Computed values

1. TaW2MoP4 (space group P3m1, No. 156): AM05 mean density of states in a window of roughly ±0.4 eV centred on EF 0.411 states/eV per atom
2. Sr2AgCu3P4 (space group P-4m2, No. 115), neutral Cu-site vacancy (5-fold site), supercell size: 30 atoms, reference: pure elements: LDA (remark: doubtful: it includes the strain energy of another functional's geometry) defect formation enthalpy ΔHf 1.3 eV
3. CoAgAl2 (space group Fm-3m, No. 225), (110) surface, 8.5 Å thick film: EAM (force field) surface energy 1.1 J m-2
4. Sr2ScBiO6 (space group P21/c, No. 14), (010) surface, 11.6 Å thick film: SCAN+rVV10 (remark: doubtful: it includes the strain energy of another functional's geometry) surface energy 1.5 J m-2
5. RbEuAsS3 (space group P21/c, No. 14), Rb-site Na, 1 in every 4 substituted: GGA-PBEsol cell parameter a 9.022 Å, cell length b 8.020 Å, c 8.613 Å, average distance from the impurity site to the 12 nearest atoms 3.481 Å, per-atom volume change ΔV/V0 -2.021 %
6. AuCu2Zn (space group Pmm2): r²SCAN ΔEf -0.1 eV atom⁻¹
7. CaZr4Zn5 (space group P4/mmm), (110) surface, 7.1 Å film: r²SCAN+SOC work function Φ 3.9 eV
8. MgLaAu2Zn2 (space group P-3m1, No. 164), (11-20) surface, 4.5 Å thick film: AM05 (remark: doubtful: it includes the strain energy of another functional's geometry) surface energy 1.3 J m-2
9. SrPdP (space group P-6m2, No. 187): GGA-PBEsol C13 43.90 GPa, C33 102.8 GPa, C44 33.03 GPa, Poisson's ratio νH in the Hill approximation 0.313, longitudinal sound velocity vl (polycrystalline) 4.730 km s⁻¹, polycrystalline shear wave velocity 2.466 km s⁻¹
10. Ga3AlN2P2 (space group R3m), (11-20) surface, 7.0 Å film: HSE (remark: doubtful: it includes the strain energy of another functional's geometry) surface energy 0.5 J m-2
11. Sr3Mg2In9 (space group C2/m, No. 12), In-site Ge (8-fold site), 1 in every 18 substituted: HSE mean density of states in a window of roughly ±0.4 eV centred on EF 0.336 states/eV per atom
12. Sc2ZrGa2 (space group P4/mbm, No. 127), Ga-site Sn, 1 in every 12 substituted: LDA (remark: doubtful: it includes the strain energy of another functional's geometry) substitutional energy 0.0 eV
13. RuCu2Al6 (space group P-3m1, No. 164): optB88-vdW (remark: doubtful: it includes the strain energy of another functional's geometry) ΔEf -0.3 eV atom⁻¹
14. scandium niobate (space group C2/c, No. 15), (010) surface, 10.5 Å thick film: vdW-DF2 (remark: doubtful: the cells may differ in a second way, such as a distortion that only some of them made, so their differences needn't come from the stated change) conduction band minimum below the vacuum level 3.4 eV
15. RaPo (space group Fm-3m), (110) surface, 12.9 Å film: TASK conduction band minimum below the vacuum level 0.9 eV
16. Cu4Zn5 (space group I4/mmm, No. 139): SevenNet-l3i5 (machine-learned potential) (remark: doubtful: it relaxed to a cell whose proportions differ from the given one's by over 8%) lowest zone-centre optic mode frequency (negative when imaginary) 99.47 cm^-1